Simulation summary

| formula | space group | system | method | computed E_g [eV] | observed |
|---|---|---|---|---|---|
| Ag2GeSTe2 | Cmc21 | - | HISS | 0.95 | - |
| Ta2W3Nb2 | R-3m | - | PBEsol | 0.00 | - |
| BaAl2O4 | P6322 | +3% uniaxial deformation along [0001], cell otherwise fixed | HSE06 | 5.56 | unstrained BaAl2O4 (P63): band gap = 5.8 eV (approximate) |
| La2AgIn3 | Cm | - | HSE06 | 0.00 | - |